SevenNet-0 (machine-learned potential) gives Al2SSe2 in No. 109 (remark: without LO-TO splitting) a top zone-centre optical mode of 480 cm^-1.
MACE-MPA-0 (machine-learned potential) gives RuFe2Cr in No. 139 (remark: without LO-TO splitting) a top zone-centre optical mode of 195 cm^-1.